First-principles data

When single Sc atom on freestanding graphene with a divacancy whose 4 edge carbons each bind a single H (transition-state structure for through-plane migration across the sheet) is calculated with r2SCAN+rVV10 (remark: the spin state depends on the k-mesh), the atomic moment of scandium by Hirshfeld analysis is 0.00 μB and the total magnetization is 0 μB.